We ran B3LYP-D4/C-PCM on the intermediate in the aqueous cleavage of the Si-H bond of Si(GeH3)2(OH)-H (a cluster model of SiGe) by water (3 further explicit waters, in pure water, associative path; at this point: adduct) and found that its Si–H_LG distance (LG: leaving group) is 1.492 Å.
We ran PBEsol on rescaled r²SCAN geometries on an extra O atom in amorphous Ru70Ta30 (mean over cells, without zero-point energy) (remark: not checked against measurements; a most stable site has a host atom moved to another place, and a lower one may have been missed; for H in metallic glasses such barriers are mostly above the measured ones; a learned potential made the glass) and found that its Ea for diffusion is 1.93 eV.
When the reaction Ti(N(CH3)2)2Cl* + Al(CH3)3Cl* → Ti(N(CH3)2)2(CH3)Cl* + Al(CH3)2Cl* on Al-terminated γ-TiAl(110) is calculated with optB88-vdW//rev-vdW-DF2 (remark: the same calculation in rev-vdW-DF2 missed its lab check; a lower minimum lies just before the saddle; only an estimate, as no saddle converged), the activation barrier from reactants adsorbed at infinite separation is 1.49 eV.
We ran r²SCAN+rVV10 on monoclinic ZrO2, space group P21/c, with Ti substituted on 3.12% of the cation sublattice (stress-free, one quasi-random Zr31TiO64 cell) (remark: not checked against measurements) and found that its shortest lattice parameter of the pseudocubic cell is 5.118 Å, its pseudocubic lattice parameter bpc, with apc ≤ bpc ≤ cpc is 5.221 Å and its longest pseudocubic axis is 5.285 Å.
We ran rev-vdW-DF2 on MoO(CH3)Cl adsorbed on the Mo(110) surface (remark: some starts fell apart, so it may be short-lived) and found that its shortest Mo(adsorbate)–Mo(surface) bond length is 2.42 Å, its shortest C–Mo bond length between adsorbate and surface is 2.46 Å, its shortest H–Mo bond length between adsorbate and surface is 2.10 Å, its shortest Cl–Mo bond length between adsorbate and surface is 2.65 Å, its shortest O–Mo bond length between adsorbate and surface is 2.10 Å and its Mo–C bond length in the adsorbate is 2.17 Å.
When the gas-phase reaction PdCl2(PMe3)2 → PdCl(PMe3)2 + Cl is calculated with r²SCAN-D4//PBE0-D3(BJ) (remark: not checked against measurements), the bond strength as the dissociation enthalpy at T = 298 K is 368.2 kJ/mol.
We ran ωB97X-D3(BJ) on the gas-phase reaction HfCl4 + Si(NH2)3 → HfCl3 + SiCl(NH2)3 (second reactant: a molecular model of a K centre, which is a threefold Si with an unpaired electron; surface modeled: silicon nitride) (remark: the pair has a much lower bound form, so the molecule may stay on the site instead) and found that its ΔS_rxn at 298 K and 1 bar is 1.2 J/(mol K) and its change in zero-point energy on reaction is 4.9 kJ/mol.
We ran r²SCAN on r²SCAN+rVV10 geometries on the reaction Al-O + H2O → Al-OH + H-O of one molecule with one Al-O bond in HfAl2O5 glass (at one 1.77 Å bond picked as typical, with the attacked Al bonded to 4 O, and the leaving O to 2 Al and 1 Hf at angles of 113° and 142° to the bond) (remark: the same calculation in r2SCAN+rVV10 missed its lab check on reaction energies; a learned potential made the glass; other bonds change too; the search is unsure in glasses with a metal; the attacked bond doesn't fully break) and found that its ΔrE relative to the infinitely separated molecule and glass, negative if exoergic is 0.71 eV.
We ran ωB97M-V//ωB97X-D3(BJ) on the gas-phase dissociative ionization e⁻ + Ta(NtBu)(NEtMe) → Ta(NtBu)⁺ + NEtMe + 2 e⁻ (remark: not checked against measurements; a ground state's spin is unsure; spin-contaminated) and found that its 0 K thermochemical threshold energy is 10.54 eV.
When an In atom (neighbours O at 2.07, 2.14, 2.15, 2.16 and 2.22 Å; nearest metal Ga at 2.93 Å; 5.01 Å from the defect) at an O vacancy (charge +1; the missing O was bonded to 3 In and 1 Zn; nearest metals In at 2.0 Å, Zn at 2.1 Å, In at 2.2 Å, In at 2.6 Å and Zn at 3.6 Å) in In-Ga-Zn oxide (amorphous, 2:1:2 metal atomic ratio) is calculated with r2SCAN (remark: a learned potential made the glass; this form is never the stable one in HSE06), the spin-up minus spin-down s-electron count in the atomic PAW sphere is 0.002 electrons, the p-projected spin density integrated over the atomic PAW sphere is 0.000 electrons and the d-projected spin population within the atomic PAW sphere is 0.000 electrons.
We ran HSE06 on a vacant O site with nitrogen introduced, located close to where amorphous Al2O3 meets the (001) face of bixbyite In2O3 (0.1 Å into the amorphous Al2O3 from interface 1) (remark: one site in one model; a metastable level; this method missed its lab check) and found that its 0/-1 transition level above the VBM of bixbyite In2O3 is 1.79 eV.
We ran r²SCAN+rVV10 on the etch step (*N)2(*NH)Si(NH2) + HF(g) → (*N)(*NH)SiF(NH2) + *NH (HF breaking the Si-N back bond (to *N)) on β-Si3N4(0001) with a NH2 coverage of 6.0 nm⁻² and a NH coverage of 6.0 nm⁻² (1.50 nm² cell) and found that its change in zero-point energy from the adsorbed state to the transition state is -0.01 eV, its ZPE correction to the transition-state energy (vs. separated reactants) is 0.07 eV and its ZPVE correction to the adsorption energy before reaction is 0.08 eV.
When the gas-phase reaction ZnH(NEt2) → Zn + HNEt2 is calculated with transition-state theory on CCSD(T)//PBE0-D3(BJ) (remark: not checked against measurements), the lg(k∞/s⁻¹) at T = 200 °C is -13.5, the lg(k∞/s⁻¹) at T = 300 °C is -8.8 and the lg(k∞/s⁻¹) at T = 400 °C is -5.4.
We ran r2SCAN on rock salt Al0.67Sc0.33N with B on 8.33% of the cation sites (stress-free, one quasi-random Al28Sc16B4N48 cell) (remark: not checked against measurements) and found that its a is 4.238 Å.
When the polar Pca2₁ phase of ZrO2 with 3.12 cat.% Ca and compensating vacancies on 1.56% of O sites ((111) film at +2% biaxial strain, one quasi-random Zr31CaO63 cell, single domain, axis 1 the long one and 3 along the polarization as counted from fluorite) is calculated with r²SCAN+rVV10 (remark: not checked against measurements), the stiffness matrix element C44 is 72 GPa, the stiffness matrix element C55 is 60 GPa and the stiffness matrix element C66 is 92 GPa.
When one impact of a neutral 50 eV Ar atom on bare Si0.5Ge0.5(100)-p(2×2) with asymmetric dimers (incident at 75° from the normal, on a line that passes 1.98 Å from Ge at the top and 1.95 Å from Si 0.9 Å below the top, slab at 0 K, depths below the host's highest atom, negative above it) is calculated with r²SCAN molecular dynamics (remark: one trajectory, not a mean), the ΔE_pot at 156.2 fs is 1.04 eV.
When aqueous acid attack by H3O⁺ on cluster-modeled AlSb (Al(OH)2(H2O)-SbH2) with hydrolytic Al-Sb bond rupture (3 further explicit waters, etchant at 1 mol/L, hydrolysis) is calculated with ωB97M-V/SMD//B3LYP-D4 (remark: this method missed its lab check; includes the metal's uptake of water; the metal may hold too few waters), the reactant-complex free energy at 25 °C, referenced to the free reactants is -9.8 kJ/mol, the Gibbs energy of the first transition state relative to the separated reactants (Al-Sb breaks, 25 °C) is 24.9 kJ/mol, the Gibbs energy of the intermediate relative to the separated reactants (with the bond broken and no new group other than water on the metal, 25 °C) is 9.3 kJ/mol and the free energy of the product complex with respect to the isolated reactants at 25 °C is -76.9 kJ/mol.
When the gas-phase dissociation Ti(NH2)(NMe2)⁺ → Ti(NH2) + NMe2⁺ is calculated with ωB97M-V//ωB97X-D3(BJ) (remark: not checked against measurements; unsure, as CCSD(T) disagrees; a ground state's spin is unsure; the ion is taken intact, though it has a lower isomer), the 0 K dissociation energy is 6.30 eV.
When a 180° ferroelectric domain wall lying in the (10-10) plane of wurtzite Al0.833Mg0.083Hf0.083N (the zigzag inversion boundary IDB*, one random arrangement of 216 sites) is calculated with r²SCAN+rVV10 (remark: not checked against measurements; the path didn't fully converge), the mean Eb for domain wall motion by one step, wall kept flat is 359 mJ/m².
When the gas-phase reaction NHCHCHNH → NHCHCHN + H is calculated with RPBE//PBE0-D3(BJ), the reaction enthalpy at 298 K is 356.3 kJ/mol.
When a C atom (in C5H7O; bonded to H and 2 C) of reacted acetylacetone (enol) (split into C5H7O (on Si) and OH (on Si)) on bare Si(100), with buckled dimers (p(2×2)) (coverage 0.85 per nm²) is calculated with r²SCAN ΔSCF on r²SCAN+rVV10 geometries (remark: not checked against measurements; other products may be lower; less sure, as electrons probably drifted into a level that the hole pulls down), the ΔBE(C 1s) vs. C bonded to H and 2 C in Hacac(g) is -0.49 eV and the final-state (screening) part of the C 1s shift (relative to C bonded to H and 2 C in gaseous Hacac) is -2.54 eV.
We ran PBE0-D3(BJ) on r²SCAN+rVV10 geometries on the reaction Si-CH3 + HCl → Si-Cl + CH4 of one molecule with one Si-CH3 bond in a-SiCN:H with 39 at.% H (modeled as Si36N22C28H54) (at one 1.87 Å bond picked as typical, with the attacked Si bonded to 4 C, and the leaving C to 3 H and 1 Si at angles of 111°, 111° and 112° to the bond) (remark: the glass is a bond-switching model) and found that its calculated Eg(Γ) before the molecule arrives is 5.46 eV, its calculated zone-centre energy gap of the cell before the neighbouring molecule reacts is 5.51 eV and its calculated Eg (supercell, Γ, product state) is 5.55 eV.
We ran harmonic transition-state theory on rev-vdW-DF2 on the elementary step *CH2C(O)CHC(CH2)O → *CH2CCHC(CH2)O + *O on the Ni/Si-terminated (010) facet of NiSi in the cell setting with b < a < c (remark: this method missed its lab check on barriers) and found that its base-10 logarithm of the forward reaction rate constant in s⁻¹ at 200 °C is -1.0, its base-10 logarithm of the forward reaction rate constant in s⁻¹ at 300 °C is 1.5, its base-10 logarithm of the forward reaction rate constant in s⁻¹ at 400 °C is 3.3 and its log10 kb (s⁻¹ per site, unit coverages) at 300 °C is -5.2.
We ran r²SCAN with HSE06 band edges on a Si-for-Al substitution in ordered Sc0.125Al0.875N (No. 8) (an ordered alloy, on the 4b site with 4 N neighbours at a mean 1.89 Å, in the growth that favours it most, with chemical potentials relative to the elements of 0 eV for Si and -1.02 eV for Al) (remark: the host itself is unstable; the chemical potentials are unsure; not checked against measurements) and found that its E_f(q = +1, EF = E_VBM) is -3.25 eV, its E_f(q = -1, EF = E_VBM) is 7.22 eV, its E_f(q = -2, EF = E_VBM) is 12.92 eV and its ΔHf (EF = E_VBM + Eg/2) is -0.58 eV.